Calculated properties

Within DFT-r2SCAN, half-Heusler YNiBi is found to have a mean electron mass of 0.71 m_e.
Within DFT (LDA), orthorhombic MoGaB$_4$ (Immm) (remark: doubtful: it includes the strain energy of another functional's geometry) is found to have an energy of formation of 0.04 eV/atom.
Y3Mg2Al (P4/mmm) was studied in SevenNet-l3i5 (machine-learned potential), where its bulk modulus equals 48 GPa.
Within DFT-PBEsol, Cd4SSeTe2 (R3m, no. 160) is found to have an elastic constant C44 of 12.62 GPa, a Poisson's ratio (Hill average) of 0.359, a longitudinal speed of sound in a polycrystal of 3.438 km/s, a transverse speed of sound in a polycrystal of 1.613 km/s and an elastic Debye temperature of 173.8 K.